DFT results

formula	symmetry	method	electronic density of states N(E<sub>F</sub>) with SO coupling [per eV per atom]
rhombohedral Na<sub>4</sub>Np<sub>3</sub>ZrS<sub>8</sub>	R-3m	DFT-r2SCAN	0.17